First-principles data

At the r2SCAN+rVV10 level, the 189Os Mössbauer spectrum of OsOBr$_{2}$ (space group #71) shows an isomer shift against a source of ¹⁸⁹Ir (Os) of 0.77 mm/s.
According to r2SCAN+rVV10, SiSe2 (space group P21/c) has an elastic constant (C46) of -2.9 GPa.
At the r2SCAN+U level, FeZnAc$_{2}$O$_{6}$ (space group #12) shows a nearest neighbours (Fe–O) of 1.95 Å, a nearest neighbours (Zn–O) of 2.04 Å and a nearest neighbours (Ac–O) of 2.59 Å.
At the r2SCAN meta-GGA level, Au$_{2}$CdF$_{8}$ (space group #124) shows a mean Bader basin volume (Cd) of 13.3 Å³, a mean Bader basin volume (Au) of 17.5 Å³ and a mean Bader basin volume (F) of 14.1 Å³.
According to r2SCAN meta-GGA, the 121Sb Mössbauer spectrum of V6AlSb (space group Amm2) has an isomer shift against InSb (Sb) of 3.16 mm/s, a quadrupole coupling (Sb) of -1.04 mm/s, a field gradient Vzz (Sb) of 2.37 ×10²¹ V/m² and a field gradient's asymmetry (Sb) of 0.10.
At the r2SCAN meta-GGA level, CuRh$_{2}$La$_{2}$ (space group #71) shows a bulk modulus of 94 GPa.
At the r2SCAN+rVV10 level, UCe$_{2}$Ba$_{3}$P$_{6}$ (space group #12) shows a sizes of spin moments (with spin-orbit coupling, Ce) of 0.59 μB and a sizes of spin moments (with spin-orbit coupling, U) of 1.34 μB.
According to r2SCAN+U, Co$_{2}$OF$_{3}$ (space group #12) has an electron mass (along b) of 3.8 m_e and an electron mass (at 6° from a) of 9.9 m_e.
At the r2SCAN meta-GGA level, BaSrMgNbO6 (space group F-43m) shows a Curie temperature of 134 K, a mean field temperature of 183 K, a Curie Weiss temperature of 183 K and a magnon bandwidth of 901 meV.
At the r2SCAN meta-GGA level, AlFeNi$_{2}$ (space group #139) shows a permittivity at 633 nm (ε1) of 7.8 and a permittivity at 633 nm (ε2) of 16.
At the r2SCAN meta-GGA level, CuPdRuGe (space group #216) shows an electrons per atom (filled shells, Ge 4s) of 1.4, a band centre from the Fermi level (filled shells, Ge 4s) of -9.77 eV, an electrons per atom (filled shells, Ge 4p) of 2.8 and a band centre from the Fermi level (filled shells, Ge 4p) of -4.61 eV.
At the r2SCAN+rVV10 shifted to the HSE06 gap level, Bi$_{2}$Ba$_{3}$S$_{7}$ (space group #12) shows a refractive index at long wavelengths of 2.48, an electronic permittivity of 6.13, a refractive index at 589 nm of 2.68, a birefringence at long wavelengths of 0.038, a birefringence at 589 nm of 0.034 and an onset of direct absorption at 1 per μm of 2.56 eV.
At the r2SCAN meta-GGA level, Bi$_{2}$RhMg$_{6}$ (space group #189) shows a states at Fermi level with spin-orbit coupling of 0.44 per eV per atom.
At the r2SCAN meta-GGA level, KNa3MoO5 (space group C2/m) shows a nearest neighbours (Mo–O) of 1.81 Å, a nearest neighbours (Na–O) of 2.25 Å and a nearest neighbours (K–O) of 2.83 Å.
According to HSE06 hybrid DFT, NbFe$_{2}$Se$_{3}$ (space group #11) has a calculated band gap of 0.0 eV.
At the r2SCAN meta-GGA level, Rh$_{12}$Zr$_{2}$Si$_{7}$ (space group #147) shows a field gradient Vzz (Zr) of -0.94 ×10²¹ V/m², a field gradient's asymmetry (Zr) of 0.00, a quadrupole coupling size (Zr) of 3.98 MHz and a highest NQR line (Zr) of 1.19 MHz.